We ran r²SCAN+rVV10 on Tl2CsSbF6 [R3, No. 146] and found that its formation energy from the elements is -2.38 eV per atom.